According to r²SCAN+rVV10, hexagonal Mg(0001)/rhombohedral BaTiF6(11-20) has a shortest distance across of 1.97 Å and an interface dipole of -0.710 eV. According to r²SCAN+rVV10, fcc Pt(110)/marcasite-type OsSb2(110) has a shortest distance across of 2.48 Å and an interface dipole of 1.14 eV. According to r²SCAN+rVV10, β-Mo2N(101)/rhombohedral YOF(0001) has a shortest distance across of 2.18 Å and an interface dipole of 1.23 eV. At the r²SCAN+rVV10 level, post-perovskite CaPtO3(001)/tetragonal SnO2(100) shows a shortest distance across of 1.97 Å. According to r²SCAN+rVV10, cubic TiN(100)/orthorhombic RuSb2(101) has a shortest distance across of 2.15 Å and an interface dipole of -1.85 eV. At the r²SCAN+rVV10 level, cubic TaC(100)/trigonal ZrSe2(0001) shows a shortest distance across of 2.79 Å and an interface dipole of -1.50 eV. According to r²SCAN+rVV10, fcc Pb(111)/cubic SnF3(111) has a shortest distance across of 2.64 Å and an interface dipole of -1.01 eV. According to r²SCAN+rVV10, P42/mnm MgF2(110) on P3221 SiO2(10-10), fit 2 has a shortest distance across of 1.66 Å. At the r²SCAN+rVV10 level, bcc Nb(110)/triclinic Ca2V2O7(001) shows a shortest distance across of 2.06 Å and an interface dipole of -0.729 eV. According to r²SCAN+rVV10, orthorhombic Mo2C(101)/rhombohedral NaYS2(0001) has a shortest distance across of 2.31 Å and an interface dipole of 3.11 eV. At the r²SCAN+rVV10 level, trigonal PtSe2(0001)/orthorhombic Cu2CdGeS4(010) shows a shortest distance across of 2.49 Å and an interface dipole of -0.157 eV. At the r²SCAN+rVV10 level, P-4m2 InGaAs2(100) [zincblende (110)] on I-42d SiO2(100) shows a shortest distance across of 1.86 Å. At the r²SCAN+rVV10 level, Pmmn RuB2(110) on R-3c AlF3(11-20) shows a shortest distance across of 1.50 Å and an interface dipole of -1.77 eV. At the r²SCAN+rVV10 level, trigonal Ta2C(0001)/cuprite Cu2O(111) shows a shortest distance across of 2.01 Å and an interface dipole of 0.691 eV. At the r²SCAN+rVV10 level, cubic TiN(100)/monoclinic Cu2GeS3(010) shows a shortest distance across of 2.43 Å and an interface dipole of -2.31 eV. According to r²SCAN+rVV10, P6322 CaTa4O11(11-20) on P63/mmc MoTe2(0001) has a shortest distance across of 2.95 Å. According to r²SCAN+rVV10, rhombohedral Bi(01-12)/orthorhombic Si2CN4(100) has a shortest distance across of 2.31 Å and an interface dipole of -1.41 eV. At the r²SCAN+rVV10 level, cubic TiN(100)/rhombohedral RbTmO2(10-14), fit 2 shows a shortest distance across of 2.05 Å and an interface dipole of 2.08 eV. According to r²SCAN+rVV10, monoclinic Nb6C5(110)/tetragonal BaO2(110) has a shortest distance across of 1.81 Å and an interface dipole of 1.21 eV. At the r²SCAN+rVV10 level, P63/mmc Cr2AlC(0001) on R-3m AgInO2(11-20), fit 2 shows a shortest distance across of 1.95 Å and an interface dipole of 0.550 eV. According to r²SCAN+rVV10, hexagonal Hf3Al3C5(0001)/tetragonal AgGaSe2(101) has a shortest distance across of 2.39 Å and an interface dipole of -1.91 eV. According to r²SCAN+rVV10, hexagonal Re(0001)/tetragonal Bi2OS2(001) has a shortest distance across of 2.37 Å and an interface dipole of 1.32 eV. At the r²SCAN+rVV10 level, tetragonal Ti4O5(100)/cubic ZnSe(111)A shows a shortest distance across of 2.37 Å and an interface dipole of -0.803 eV. According to r²SCAN+rVV10, cubic TiW(110) [bcc (110)]/cubic SrTiO3(110) has a shortest distance across of 1.95 Å and an interface dipole of 0.700 eV.